Simulation summary

compound  space group  system  theory  remark  quadrupole coupling eQVzz/h of ⁹¹Zr [MHz]
monoclinic zirconia  P2_1/c, No. 14  Zr-site Nb neighboring Zr-site Y (NbZr–YZr), charge -1, spin 1/2, about C1 symmetry, nucleus: Zr with 7 O at 2.05 to 2.28 Å, 3.42 Å from the atom with the most spin  DD-PBE0 on HSE06 geometries  not checked against measurements  -23.3